Calculated properties

At the r2SCAN+rVV10 level, the (101) surface plane of Ni₂RhS₄ (Imma) shows a surface energy of 1.1 J/m2. According to r2SCAN meta-GGA, the (101) surface plane of Ni₃Pt₂B₂ (C2/m) (NM calculation) has a surface energy of 1.9 J/m2. At the r2SCAN meta-GGA level, the (210) surface plane of ZnHfN₂ (Pna2₁) (remark: perhaps lowered by a distortion) shows a surface energy of 1.8 J/m2. According to r2SCAN meta-GGA, the (20-21) surface of TaCr2 (P63/mmc) (no spin) has a surface energy of 3.5 J/m2. At the r2SCAN+rVV10 level, the (001) surface plane of β-BaZn₂As₂ (I4/mmm) shows a surface energy of 0.7 J/m2. At the r2SCAN meta-GGA level, the (112) surface plane of WFeB (Pnma) shows a surface energy of 3.2 J/m2. According to r2SCAN meta-GGA, the (211) surface of Ti2MoIr (Fm-3m) has a surface energy of 2.9 J/m2. According to GGA-PBEsol, the (321) surface of Ru3Si7 (Im-3m) has a surface energy of 1.7 J/m2. At the GGA-PBEsol level, the (11-21) surface plane of beta-Nb₂N (P-31m) shows a surface energy of 2.5 J/m2. According to r2SCAN+rVV10, the (211) surface of Cs2HgAlBr6 (Fm-3m) has a surface energy of 0.1 J/m2. According to r2SCAN meta-GGA, the (0001) surface plane of Ca₅Nb₄O₁₅ (P-3c1) has a surface energy of 0.9 J/m2. At the r2SCAN+rVV10 level, the (221) surface plane of CsCl-type CaO shows a surface energy of 0.7 J/m2. Experimentally, CaO (Fm-3m) has a mean surface energy of 1.31 J/m² (heat of solution). According to r2SCAN meta-GGA, the (0001) surface plane of YCo₃Ga₂ (P6/mmm) has a surface energy of 1.8 J/m2. At the r2SCAN meta-GGA level, the (10-1) surface of LaNb3O9 (P21/m) shows a surface energy of 0.5 J/m2. According to r2SCAN meta-GGA, the (110) surface plane of CuBe₂GaS₄ (I-4) has a surface energy of 1.1 J/m2. At the r2SCAN meta-GGA level, the (221) surface plane of AuCu3-type ScIn₃ shows a surface energy of 0.8 J/m2. According to r2SCAN meta-GGA, the (111) surface plane of Ir₅In₂Sn₅ (I4mm) has a surface energy of 1.2 J/m2. At the r2SCAN meta-GGA level, the (02-21) surface of Hf3MoZn2 (P-3m1) shows a surface energy of 2.2 J/m2. At the r2SCAN meta-GGA level, the (010) surface plane of Na₄AgF₅ (Immm) shows a surface energy of 0.3 J/m2. According to r2SCAN meta-GGA, the (01-12) surface plane of CaHgO₂ (R-3m) has a surface energy of 0.5 J/m2. According to r2SCAN meta-GGA, the (221) surface plane of Sc₈C₂N₃ (C2/m) has a surface energy of 1.2 J/m2. At the r2SCAN meta-GGA level, the (001) surface plane of SrNi₂P₄ (Fddd) (NM calculation) shows a surface energy of 0.8 J/m2. At the r2SCAN+rVV10 level, the (100) surface of Ba2SrThTe7 (Imm2) shows a surface energy of 0.4 J/m2. According to r2SCAN meta-GGA, the (11-1) surface plane of CdSnAsP (Cc) has a surface energy of 0.7 J/m2.